Simulation summary

ordered GaTe₀.₅Se₀.₅ (space group No. 160), -3.6% biaxial strain parallel to (0001) / r2SCAN+D3(BJ) / lowest optical phonon at the zone centre (negative if imaginary) 55.90 cm⁻¹
ZnI₂ (zinc iodide), free-standing 2D crystal / PBEsol+D3(BJ)+SOC / lowest optical phonon at the zone centre (negative if imaginary) 43.25 cm⁻¹
GeSi₂ (space group No. 44) / PBEsol / lowest optical phonon at the zone centre (negative if imaginary) 97.11 cm⁻¹
Ta₂WGe₆ (tantalum tungsten germanide) (space group No. 21) / PET-MAD-S 1.6 (machine-learned potential) / lowest optical phonon at the zone centre (negative if imaginary) 105.2 cm⁻¹
ordered Sn₀.₂₅Si₀.₂₅Ge₀.₅ (space group No. 156) / GFN1-xTB (tight binding) / lowest optical phonon at the zone centre (negative if imaginary) 29.69 cm⁻¹
rock-salt CdS (space group Fm-3m), +1.5% biaxial strain in the (001) plane / r2SCAN / lowest optical phonon at the zone centre (negative if imaginary) 106.5 cm⁻¹
Cd2AsBr (space group P3m1) / PET-OMat-S+D3(BJ) (machine-learned potential) / lowest optical phonon at the zone centre (negative if imaginary) 28.37 cm⁻¹
ZnMg₂SSe₂ (space group No. 119) / r2SCAN / lowest optical phonon at the zone centre (negative if imaginary) 72.70 cm⁻¹
Zn₂Hg₃S₃Se₂ (space group No. 160) / SevenNet-l3i5 (machine-learned potential) / lowest optical phonon at the zone centre (negative if imaginary) 21.16 cm⁻¹
Mg2Cu3O5 (space group Imm2) / SevenNet-0 (machine-learned potential) / lowest optical phonon at the zone centre (negative if imaginary) 66.51 cm⁻¹
wurtzite ZnSe / PBEsol / lowest optical phonon at the zone centre (negative if imaginary) 53.27 cm⁻¹
cubic perovskite AlYO₃ (space group No. 221) / PBE / lowest optical phonon at the zone centre (negative if imaginary) -93.38 cm⁻¹
GeSe, free-standing 2D crystal / PET-OMAD-S (machine-learned potential) / lowest optical phonon at the zone centre (negative if imaginary) 72.81 cm⁻¹
ZrTe2, sheet / MACE-MPA-0 (machine-learned potential) / lowest optical phonon at the zone centre (negative if imaginary) 96.55 cm⁻¹
La₂GaScO₆ (lanthanum gallium scandium oxide) (space group No. 148) / MACE-MPA-0 (machine-learned potential) / lowest optical phonon at the zone centre (negative if imaginary) 23.05 cm⁻¹
Y2NiO4 (space group I4/mmm) / MACE-MPA-0 (machine-learned potential) / lowest optical phonon at the zone centre (negative if imaginary) 110.9 cm⁻¹